Calculated properties

## monoclinic CaSrBa2S4 (space group #10)
r2SCAN results
theoretical band gap: 2.55 eV

## Hf3ZrC2N2 (space group C2/m)
HSE06 results
density of states within about 0.2 eV of the Fermi level: 0.196 states/eV per atom

## tetragonal SrHfO3 (space group I4/mcm)
HSE06 results
theoretical widest gap near the Fermi level: 5.635 eV
theoretical gap between filled and empty levels: 5.635 eV
expt.: SrHfO3 (cubic perovskite, Pm-3m): band gap = 6.1 eV

## tetragonal Co2SmB2 (space group #139)
LDA+U+SOC results
net magnetic moment: 1.04 μB/atom